First-principles data

DFT-r2SCAN gives an In atom (with a share of the trapped electrons; neighbours O at 2.08, 2.10 and 2.11 Å; nearest metal In at 2.95 Å; 6.15 Å from the defect) at an O vacancy holding one H (charge -1; as H on metal; the missing O was bonded to 3 In; nearest metals In at 1.9 Å, In at 2.0 Å, In at 2.2 Å, Zn at 3.0 Å and In at 3.1 Å) in InGaZnO4 in the amorphous state (remark: a learned potential made the glass; it may ionize in a larger cell; metals trap two of the electrons, and in HSE06 such forms are almost never as stable as charge +1) an increase in s-electron count within the atomic sphere relative to the same atom without the defect of 0.18.

DFT-r2SCAN gives a Ga atom (with a share of the trapped electrons; neighbours O at 1.90, 1.91 and 1.96 Å; nearest metal Zn at 2.43 Å; 1.75 Å from the defect) at an O vacancy holding one H (charge -1; as H on metal; the missing O was bonded to 2 Ga and 1 Zn; nearest metals Zn at 1.2 Å, Ga at 1.8 Å, Ga at 2.2 Å, Zn at 3.1 Å and Zn at 3.6 Å) in amorphous In-Ga-Zn oxide (In:Ga:Zn = 1:3:2) (remark: a learned potential made the glass; metals trap two of the electrons, and in HSE06 such forms are almost never as stable as charge +1; includes a lasting rearrangement of the glass) an increase in s-electron count within the atomic sphere relative to the same atom without the defect of 0.13.